5-atom cobalt cluster adsorbed on the α-cristobalite SiO<sub>2</sub>(101) surface bearing 2.4 trimethylsiloxy and 2.4 OH groups per nm², before reaction with the surface by r2SCAN+rVV10 (remark: this method missed its lab check; may include a change of the surface itself; an atom lies within the surface; rests on an intact structure that is metastable against reacting with the surface; the flat form may be barely stable, or a saddle; the flat form isn't level) => ΔE(upright or heaped − flat-lying) -1.44 eV
solid C6H17BClN (SMILES CC[N+]([BH2-]Cl)(CC)CC), molecular lattice, space group P21, primitive-cell Z = 2 by r2SCAN-D4//rev-vdW-DF2 (remark: the same calculation in rev-vdW-DF2 missed its lab check on differences between like compounds; melting and decomposition are ignored) => log10 of the vapor pressure in Pa at 25 °C 0.4, log10 of the vapor pressure in Pa at 50 °C 1.6, log10 of the vapor pressure in Pa at 100 °C 3.5, log10 of the vapor pressure in Pa at 150 °C 4.9, T<sub>sub</sub> at a vapor pressure of 1 Torr 335 K
silicon-doped GaP (F-43m) with a dopant concentration of 3.9×10²⁰ atoms/cm³ (1.56% of the phosphorus replaced), periodic dopants in charge state q = 0, undoped lattice parameters from r2SCAN, w/o SOC by TASK on r2SCAN geometries (remark: the same calculation in HSE06 missed its lab check) => optical m* for p-type carriers 0.464 mₑ, ω<sub>p</sub> (unscreened) 1.07 eV
MgZnSe<sub>2</sub> [No. 115], scandium on the magnesium site, alloy with ordered site occupancies by DD-RSH-CAM (remark: this method missed its lab check on levels) => zero-phonon line energy E<sub>ZPL</sub> for capture of a hole by the defect with charge 0 3.29 eV, relaxation energy for hole capture in charge state 0 0.37 eV, average phonon energy for hole capture in charge state 0 27 meV, lower bound on the electron–phonon coupling strength (Huang–Rhys S) for hole capture at defect charge 0 14.0, classical nonradiative hole-trapping barrier (defect charge 0 before capture) 5.66 eV, peak photon energy emitted if hole capture by the 0 charge state is radiative 2.91 eV